First-principles data

compound  system  theory  remark  result
NO adlayer on the Ru/Si-terminated RuSi(110) surface (CsCl structure)  supercell area of 0.97 nm²  optB88-vdW//rev-vdW-DF2  not checked against measurements  E_ads per adsorbate at 12.3 nm⁻² (average, negative = bound) -1.31 eV
NH₃(ads) on Ir(211)  supercell area of 1.09 nm²  optB88-vdW//rev-vdW-DF2  at best metastable in rev-vdW-DF2  E_ads per adsorbate at 9.1 nm⁻² (average, negative = bound) -0.59 eV
AlF(ads) on Rh(111)  supercell area of 1.01 nm²  rev-vdW-DF2  not checked against measurements  E_ads per adsorbate at 1.0 nm⁻² (average, negative = bound) -3.17 eV; E_ads per adsorbate at 7.9 nm⁻² (average, negative = bound) -3.57 eV; E_ads per adsorbate at 8.9 nm⁻² (average, negative = bound) -3.50 eV; E_ads per adsorbate at 11.9 nm⁻² (average, negative = bound) -3.41 eV; E_ads per adsorbate at 13.9 nm⁻² (average, negative = bound) -3.16 eV; E_ads per adsorbate at 14.9 nm⁻² (average, negative = bound) -2.99 eV
adlayer of dmbd on Ru(10-11)  0.93 nm² cell, dmbd: 2,3-dimethylbutadiene  RPBE//rev-vdW-DF2  not checked against measurements  E_ads per adsorbate at 1.1 nm⁻² (average, negative = bound) -1.04 eV; E_ads per adsorbate at 2.2 nm⁻² (average, negative = bound) -0.69 eV; E_ads per adsorbate at 3.2 nm⁻² (average, negative = bound) 0.12 eV
layer of adsorbed NO on aluminum-terminated Al₃Ti (110)  supercell area of 1.4 nm²  RPBE//rev-vdW-DF2  not checked against measurements; the surface itself rearranges; at best metastable in rev-vdW-DF2  E_ads per adsorbate at 2.9 nm⁻² (average, negative = bound) -2.09 eV; E_ads per adsorbate at 5.7 nm⁻² (average, negative = bound) -1.82 eV
N-terminated ε-TaN(101̄1) with an adsorbed layer of NO  supercell area of 1.12 nm²  r²SCAN+rVV10//rev-vdW-DF2  not checked against measurements; may be too high, as it was run without spin  E_ads per adsorbate at 0.9 nm⁻² (average, negative = bound) -4.65 eV; E_ads per adsorbate at 1.8 nm⁻² (average, negative = bound) -4.64 eV; E_ads per adsorbate at 2.7 nm⁻² (average, negative = bound) -4.55 eV; E_ads per adsorbate at 3.6 nm⁻² (average, negative = bound) -4.44 eV
layer of adsorbed NH₃ on silicon-terminated Mo₅Si₃ (110)  supercell area of 1.01 nm²  optB88-vdW//rev-vdW-DF2  not checked against measurements; a forced packing, past saturation  E_ads per adsorbate at 6.0 nm⁻² (average, negative = bound) -0.33 eV
CH₃ adlayer on the Si-terminated (101̄1) surface of hexagonal MoSi₂  supercell area of 1.07 nm²  optB88-vdW//rev-vdW-DF2  not checked against measurements; the surface itself rearranges  E_ads per adsorbate at 8.4 nm⁻² (average, negative = bound) -2.21 eV; E_ads per adsorbate at 9.4 nm⁻² (average, negative = bound) -2.11 eV; E_ads per adsorbate at 11.2 nm⁻² (average, negative = bound) -1.91 eV
an adlayer of C6H6 on Al-terminated γ-TiAl(110)  1.83 nm² cell  RPBE//rev-vdW-DF2  not checked against measurements; at best metastable in rev-vdW-DF2; a forced packing, past saturation; the program warned about an electronic state  E_ads per adsorbate at 4.4 nm⁻² (average, negative = bound) 2.69 eV
CO(ads) on Mo(321)  supercell area of 1.11 nm²  optB88-vdW//rev-vdW-DF2  the surface itself rearranges; at best metastable in rev-vdW-DF2  E_ads per adsorbate at 17.1 nm⁻² (average, negative = bound) -1.41 eV
adlayer of cod on Al-terminated θ-CuAl2(001)  1.46 nm² cell, cod: 1,5-cyclooctadiene  r²SCAN+rVV10//rev-vdW-DF2  not checked against measurements; lies above a mixture of thinner and denser layers in rev-vdW-DF2  E_ads per adsorbate at 1.4 nm⁻² (average, negative = bound) -1.56 eV; E_ads per adsorbate at 2.1 nm⁻² (average, negative = bound) -1.57 eV
CO adsorbate layer on Si-terminated IrSi(011), indexed with b < a < c  supercell area of 1.57 nm²  RPBE//rev-vdW-DF2  not checked against measurements; lies above a mixture of thinner and denser layers in rev-vdW-DF2  E_ads per adsorbate at 6.4 nm⁻² (average, negative = bound) -0.88 eV; E_ads per adsorbate at 7.6 nm⁻² (average, negative = bound) -0.76 eV